First-principles data

Ag<sub>2</sub>CuF<sub>6</sub> [#14] was studied in r2SCAN meta-GGA, where its log moment slope with log volume equals -0.02 and its hydrostatic bulk modulus equals 65.0 GPa.

Within r2SCAN+rVV10, LaAgSnSe<sub>3</sub> [#63] is found to have an electron density of states mass of 1.5 m_e, an effective density of conduction states at 300 K of 4.6e+19 per cm³, a distance to the next conduction band of 0.25 eV, a hole mass of 0.81 m_e, a hole density of states mass of 1.9 m_e and an effective density of valence states at 300 K of 6.7e+19 per cm³.

Ba<sub>2</sub>NiH<sub>4</sub> [#15] was studied in r2SCAN meta-GGA, where its nearest neighbours (Ni–H) equals 1.60 Å and its nearest neighbours (Ba–H) equals 2.69 Å.

Y<sub>3</sub>Os [#62] was studied in r2SCAN meta-GGA, where its permittivity at 633 nm (ε1) equals 2.9 and its permittivity at 633 nm (ε2) equals 20.

Within r2SCAN meta-GGA, Zr<sub>6</sub>Zn<sub>2</sub>In [#71] is found to have a volume of 21 Å³/atom.

Ti<sub>3</sub>Mn<sub>8</sub>Al [#156] was studied in r2SCAN meta-GGA, where its shear modulus equals 82.1 GPa, its Young's modulus equals 180 GPa, its Poisson ratio equals 0.10, its density equals 6.04 g/cm³, its hydrostatic bulk modulus equals 74.6 GPa and its universal anisotropy index equals 0.05.

Within r2SCAN meta-GGA, Mg<sub>3</sub>IrPd<sub>2</sub> [#123] (remark: metallic, and in good metals electrons carry most of the heat) is found to have a bulk over shear modulus of 2.34, a longitudinal sound speed of 4.67 km/s, a transverse sound speed of 2.44 km/s, a mean sound speed of 2.73 km/s, a Debye temperature of 327 K and a minimum lattice thermal conductivity of 0.86 W/(m K).

Within r2SCAN meta-GGA, TiTaMn<sub>4</sub> [#216] is found to have an electrons per atom (filled shells, Ti 3d) of 2.9, a band centre from the Fermi level (filled shells, Ti 3d) of -1.82 eV, an electrons per atom (filled shells, Ta 5d) of 4.1, a band centre from the Fermi level (filled shells, Ta 5d) of -2.23 eV, an electrons per atom (filled shells, Mn 3d) of 5.8 and a band centre from the Fermi level (filled shells, Mn 3d) of -2.31 eV.

SiH [#164] was studied in r2SCAN+rVV10, where its bulk over shear modulus equals 1.26, its longitudinal sound speed equals 5.89 km/s, its transverse sound speed equals 3.66 km/s, its mean sound speed equals 4.03 km/s, its Debye temperature equals 474 K and its minimum lattice thermal conductivity equals 1.1 W/(m K).

Within r2SCAN meta-GGA, ZrFeSb [#186] (remark: metallic, and in good metals electrons carry most of the heat) is found to have a bulk over shear modulus of 1.79, a longitudinal sound speed of 4.93 km/s, a transverse sound speed of 2.79 km/s, a mean sound speed of 3.10 km/s, a Debye temperature of 347 K and a minimum lattice thermal conductivity of 0.82 W/(m K).

Cs<sub>3</sub>Sn<sub>2</sub>I<sub>4</sub>Br<sub>3</sub> [#44] was studied in r2SCAN+rVV10, where its electrons per atom (filled shells, Cs 5p) equals 6.0, its band centre from the valence band top (filled shells, Cs 5p) equals -9.08 eV, its electrons per atom (filled shells, Sn 5s) equals 1.9, its band centre from the valence band top (filled shells, Sn 5s) equals -6.22 eV, its electrons per atom (filled shells, Sn 5p) equals 1.7 and its electrons per atom (filled shells, I 5p) equals 5.5.

SrMg<sub>3</sub>Si<sub>3</sub> [#63] was studied in r2SCAN meta-GGA, where its absorption of a small sphere in water (400 to 700 nm) equals 6.2 μm²/μm³ and its absorption of a small sphere in water (700 to 1350 nm) equals 4.8 μm²/μm³.